Simulation summary

## AuZn5 in P21/m, -2.25% biaxial strain in the (010) plane
DFT (r2SCAN) results
volume per atom: 15 Å^3/atom